DFT results

| Crystal | Symmetry | Method | Aggregate shear-wave velocity V<sub>S</sub> [km/s] | θ<sub>D</sub> from elastic constants [K] |
|---|---|---|---|---|
| Sr4SeS3 | Pm-3m | PET-OMAD-S+D3(BJ) (machine-learned potential) | 2.834 | 314.8 |